DFT results

Q: What does r2SCAN molecular dynamics give for the recoil ejection of Mo from the surface of one-layer MoS$_{2}$ with 2.9 S atoms per nm² replaced by Cl (kick along the outward normal to the Mo atom, which has 4 Mo-S and 2 Mo-Cl bonds to the surface and lies 1.90 Å below the highest atom, 1.40 nm² cell at 0 K, one trajectory after a recoil of 12.14 eV, the departing fragment being the kicked atoms with any ligands that hung on them, less any that have broken away)?
A: The restoring force on the departing fragment at 10.57 fs is 9.47 eV/Å, the restoring force on the departing fragment at 24.7 fs is 7.73 eV/Å, the restoring force on the departing fragment at 45.03 fs is 1.48 eV/Å, the restoring force on the departing fragment at 69.27 fs is 0.24 eV/Å, the restoring force on the departing fragment at 94.61 fs is -0.61 eV/Å and the restoring force on the departing fragment at 115.48 fs is 0.79 eV/Å.

Q: What does r2SCAN+rVV10 give for magnesium and tin co-doped GaN, rocksalt phase, at 12.5% and 12.5% of the cation sites, respectively (zero stress, one Ga$_{36}$Mg$_{6}$Sn$_{6}$N$_{48}$ special quasirandom structure (SQS)) (remark: not checked against measurements)?
A: The lattice parameter a is 4.277 Å.

Q: What does DFT-HSE06 give for interstitial H near the interface of Si3N4 on GaN(1-100) (4.6 Å into the amorphous Si3N4 from interface 2, bonded to 1 N at charge +1, bonded to 1 Si at charge -1) (remark: one site in one model; this method missed its lab check)?
A: The isotropic HFCC (1H) of the atom with the largest spin population, charge state 0 is 1084.9 MHz.

Task: estimate the rev-vdW-DF2 result for an ordered monolayer of the thiol C11H24OS (R-SH → RS* + ½ H2, R = 11-hydroxyundecyl) on bare (111)-oriented iridium surface (remark: this kind of calculation missed its lab check).
Answer: most stable coverage by energy per molecule (among 3.93, 4.49 and 5.24) 3.93 molecules/nm²

Task: estimate the HSE06 ΔSCF result for an Al atom (bonded to 4 O at 1.76 to 1.86 Å; 2.1 Å from the defect's centre; 2.2 Å into the amorphous Al2O3 from the interface at the Ga face (0001) of GaN) at an O vacancy with added 2 H (charge +2; 0.9 Å into the amorphous Al2O3 from the interface at the Ga face (0001) of GaN) in a stack of Al2O3 on GaN(0001) (remark: atoms' shifts narrowly missed their lab check; one small model of the interface; the glass has partly ordered; the frozen core made Al's shifts 12% off in test molecules).
Answer: E$_{B}$ − ⟨E$_{B}$⟩ for Al 2p (average taken inside the amorphous Al$_{2}$O$_{3}$ without the defect) 1.22 eV

Q: What does r2SCAN+rVV10 give for a Hf atom (bonded to 4 Cl, and to O of the surface) of intact adsorbed HfCl4 on hydroxylated wurtzite ZnO(0001), with 5.6 bridging OH per nm² (coverage 0.92 per nm²) (remark: the slab has an unscreened polarization field; a bond of the surface opens)?
A: The shortest Hf–Cl bond length is 2.33 Å, the largest bonded Hf–Cl distance is 2.55 Å, the r(Hf_ads–O_surf) is 1.84 Å and the vertical offset Δz from the highest non-H atom of the pre-adsorption surface is 1.6 Å.

Task: estimate the RPBE//rev-vdW-DF2 result for the reaction Hf(N(CH3)2)2(NH3)* → Hf(N(CH3)2)2* + NH3* on Hf/N-terminated HfN(100) (remark: only an estimate, as no saddle converged).
Answer: reaction barrier measured from the adsorbed reactant 0.87 eV

Q: What does optB88-vdW//rev-vdW-DF2 give for C$_{2}$H$_{5}$* splitting into CH$_{3}$* and CH$_{2}$* on the (110) facet of D0₂₃-ZrAl$_{3}$, Al-terminated (remark: the same calculation in rev-vdW-DF2 missed its lab check)?
A: The reaction barrier measured from the adsorbed reactant is 1.78 eV.

Task: estimate the r2SCAN+rVV10 result for a gain peak (mostly the bend of NH bonded to two Si; the lower in wavenumber of 2 such) in the infrared difference spectrum (after less before, reacting groups only, field normal to the surface, 20 cm-1 line width) of the step Ru(chd)(CO)3 → Ru(chd)(CO)2* + CO (chd = 1,3-cyclohexadiene) on β-Si$_{3}$N$_{4}$(0001) surface terminated with 6.0 NH$_{2}$ and 6.0 NH per nm² (in-plane cell area of 1.5 nm²) (remark: not checked against measurements; the product may have lower forms).
Answer: increase in infrared intensity per cell (equivalent single line of the same height) 14 km/mol

Q: What does DFT-r2SCAN give for the V$_\text{O}$–Lu$_\text{Hf}$ center in monoclinic HfO$_{2}$ (3-fold Hf-coordinated O site, mean distance 2.08 Å, total magnetic moment 1 μB for q = 0 and 0 μB for q = -1) (remark: such barriers missed their lab check, and real ones can be far lower)?
A: The classical thermal barrier for electron capture from the 1D configuration-coordinate model, starting charge state 0 is 0.00 eV and the Marcus-theory energy barrier to electron capture, initial charge 0 is 0.00 eV.

Q: What does r2SCAN + Landauer transport give for Ag at the Σ7 (0001) twist grain boundary in hcp Ru (substituting for Ru, 0.75 solute atoms per nm²) (remark: this method missed its lab check on pure metals' clean boundaries; may not be converged)?
A: The solute contribution to the specific grain boundary resistance is 0.005 fΩ m², the specific resistance is 0.633 fΩ m², the average probability of electron reflection is 51.6 % and the areal Landauer conductance is 0.8157 ×10¹⁵ S/m².

Task: estimate the r2SCAN+rVV10//rev-vdW-DF2 result for CHCHCCC on η2-CuAl(001) with mixed Al/Cu termination (cell axes ordered b < c < a) (remark: the same calculation in rev-vdW-DF2 missed its lab check).
Answer: energy of formation from CH$_{4}$(g) and H$_{2}$(g) 8.48 eV